{"compound": "BN (boron nitride)", "space_group": "#216", "method": "HSE06", "distance from N to B (the 4 nearest B) [Å]": 1.56, "stretching force constant between N and B (the 4 nearest B) [eV/Å²]": 10.5}
{"compound": "c-boron arsenide", "system": "N at the As position, neutral charge state", "method": "HSE06", "distance from N to B (the 4 nearest B) [Å]": 1.72, "stretching force constant between N and B (the 4 nearest B) [eV/Å²]": 2.6}